{"formula": "F2FeO3Ru", "sg": "C2", "xc": "r2SCAN", "density [g/cm³]": 5.24, "E_compound − E_competing phases [meV atom⁻¹]": 84, "E_coh per atom [eV per atom]": 4.67}